Calculated properties

HSE06 hybrid DFT gives a Li-on-Si substitution (Li_Si) in BaSi2 (space group P6/mmm) (1 in 24) a density of states within about 0.4 eV of the Fermi energy of 0.363 states/eV per atom.
DFT (PBEsol) predicts that the (010) surface of Cs2Al2P2S (space group C2/m) (5.9 Å film) has a conduction band minimum below the vacuum level of 2.4 eV.
optB88-vdW predicts that Ta2N (space group P-31m) has a density of states within about 0.4 eV of the Fermi energy of 0.381 states/eV per atom.
r2SCAN meta-GGA gives SrSbO2Cl (space group Cmcm) a volume of 19 Å³ per atom.
DFT (PBEsol) gives a (001) film of CoNi (about 8 Å thick ({10-11} on the underlying hexagonal axes), with Mn for the outermost Co) a density of states within about 0.2 eV of the Fermi energy of 1.335 states/eV per atom, a spin polarization around the Fermi energy of -47.64 % and a maximum spin magnetic moment on a single atom of 3.151 Bohr magnetons.
r2SCAN meta-GGA gives the (100) surface of La2Ni2In (space group P4/mbm) (3.8 Å film) (remark: doubtful) a work function Φ of 2.4 eV.
DFT (PBEsol) predicts that HfPtPd2 (space group I4/mmm) (remark: without LO-TO splitting) has a top zone-centre optical mode of 189 cm⁻¹.
r2SCAN meta-GGA gives the (010) surface of ordered LaP0.2As0.8 (space group Immm) (12.2 Å film) an E_vac − E_VBM of 3.8 eV.
GAM gives the (111) surface of Hf3Si (space group Pm-3m) (7.3 Å film) a density of states within about 0.2 eV of the Fermi energy of 1.248 states/eV per atom.
DFT-LDA gives an Ir-on-Co substitution (Ir_Co) in Co2FeAl (space group Fm-3m) (1 in 16) (remark: doubtful: it includes the strain energy of another functional's geometry) a substitution energy of 0.0 eV.
r2SCAN meta-GGA gives the neutral Pd vacancy (V_Pd) in tetragonal PdO (space group P42/mmc) (32-atom cell, O-rich) a formation energy of 0.0 eV.
SevenNet-0 (machine-learned potential) gives a neutral Sr-on-Te antisite in SrTeO4 (space group C2/c) (24-atom cell, from the pure elements) a formation energy of 2.6 eV.
r2SCAN meta-GGA gives NbCo2Cu (space group Fm-3m) a density of states within about 0.4 eV of the Fermi energy of 0.494 states/eV per atom.
DFT (PBEsol) gives an Al-on-Ag substitution (Al_Ag) in Zr5AgSn3 (space group P63/mcm) (1 in 4) a density of states within about 0.4 eV of the Fermi energy of 0.713 states/eV per atom.
DFT (PBEsol) predicts that a Lu-on-Y substitution (Lu_Y) in SrYIr4 (space group F-43m) (1 in 4) has a density of states within about 0.4 eV of the Fermi energy of 0.778 states/eV per atom.
r2SCAN meta-GGA predicts that the (11-20) surface of LaTiNi2Ge2 (space group P-3m1) (8.2 Å film) has a density of states within about 0.2 eV of the Fermi energy of 0.855 states/eV per atom.